Ti2VPtN [P4/mmm]; OFR2; formation energy -1.19 eV per atom
HfCuSi [No. 194]; r²SCAN; lattice constant a 3.978 Å; lattice constant c 6.678 Å; density 9.805 g/cm³; mean distance to the nearest neighbour 2.477 Å
Cs<sub>3</sub>NbO<sub>8</sub> [No. 121], on the lattice of Rb3NbO8; GGA-PBEsol; elastic constant C33 66.30 GPa; elastic constant C44 8.48 GPa; Poisson's ratio (Hill average) 0.374; longitudinal speed of sound in a polycrystal 3.873 km/s; transverse speed of sound in a polycrystal 1.738 km/s; elastic Debye temperature 229.2 K
Sc6AsP2Sb3 [C2/m], -1% biaxial strain in the (010) plane; r²SCAN; volume 21.9 Å³ per atom